Simulation summary

r2SCAN + Landauer transport predicts that the (32-52) twin boundary of TaN with the WC structure (remark: this method missed its lab check on pure metals' clean boundaries; sensitive to the cell, as the crystal has few channels) has an AR of 30.4 fΩ m², a mean reflection coefficient for electrons of 50.5 % and a ballistic Landauer conductance per unit area of 0.01660 ×10¹⁵ S/m².
DFT-HSE06 gives the carbon self-interstitial paired with substitutional arsenic in C [Fd-3m, No. 227] (charge +2, spin 1/2, about Cs symmetry, nucleus: As with 4 C at 1.78 to 1.82 Å, part of the defect, 2.35 Å from the atom with the most spin) a ⁷⁵As NQCC of 44.2 MHz, an electric field gradient asymmetry parameter of 0.15, a net unpaired spin inside the atomic Voronoi polyhedron of 0.017 electrons, a Ns↑ − Ns↓ in the atom's PAW sphere of -0.002 electrons, a p-orbital spin population in the atom's PAW sphere of -0.015 electrons and a d-orbital spin population in the atom's PAW sphere of 0.028 electrons.
rev-vdW-DF2 predicts that the band of the symmetric N-H stretch of NH2 bonded to Hf (one mode per cell) at the reacting site before the step N-HfCl2(NH2)* + NH3 → N-HfCl(NH2)2* + HCl (earlier: HfCl4 binds at N-H and loses Cl as HCl, then NH3 replaces the grafted group's Cl with NH2, releasing HCl) on β-Si3N4(0001) with 6.0 NH2 and 6.0 NH per nm² (1.5 nm² cell) has a mean length of the bonds involved in the stretch of 1.026 Å.
r2SCAN with HSE06 band edges predicts that palladium at an interstitial site in alpha-Ga2O3 [R-3c, No. 167] (in the growth that favours it most, with chemical potentials relative to the elements of 0 eV for Pd) (remark: a lower state may be missing; not checked against measurements) has a defect formation energy of the +2 charge state for EF at the valence band edge of -0.18 eV, a defect formation energy of the +1 charge state for EF at the valence band edge of 3.21 eV, a defect formation energy of the 0 charge state for EF at the valence band edge of 6.73 eV and an energy of defect formation with the Fermi level at the gap centre of 4.46 eV.
DFT-PBEsol predicts that CuBe [Pm-3m] (in tension along [111], other stresses relaxed) (remark: past the first instability in r2SCAN) has a true stress σ at a tensile strain of 12.5% of 23.1 GPa, a true stress σ at a tensile strain of 15% of 25.0 GPa, a true stress σ at a tensile strain of 17.5% of 26.3 GPa, a true stress σ at a tensile strain of 20% of 27.0 GPa, a true stress σ at a tensile strain of 22.5% of 27.4 GPa and a true stress σ at a tensile strain of 25% of 27.4 GPa.
optB86b-vdW on r2SCAN geometries gives iron at an interstitial site in V2N [P-31m, No. 162] (remark: not checked against measurements) a solution energy of Fe relative to bulk Fe of 3.23 eV.
r2SCAN+rVV10 gives the etch step (*O)2SiF2 + HF(g) + NH3(g) → (*O)SiF3 + *OH + NH3(g) (HF breaking the Si-O back bond, with NH3 as the proton's relay; once the site has reacted with 2 HF) on bare α-quartz SiO2(0001) closed by siloxane bridges (1.44 nm² cell) (remark: this method missed its lab check on barriers; a barrierless path may exist; a better way to the gas may need less; a higher saddle may lie on the way; the saddle covers only a later part of the step) a maximum energy increase from any state to any later state along the reaction path, counting desorption of 1.07 eV.
rev-vdW-DF2 gives a bilayer of boron phosphide on MoSSe (Se-Mo-S from the bottom) in AbA Cb stacking (sites lettered from the bottom, anions in capitals, strained to a common lattice) (remark: not checked against measurements) an absolute VBM position (referenced to the vacuum above) of -5.385 eV and a conduction-band minimum (CBM) measured from the upper-surface vacuum level of -4.421 eV.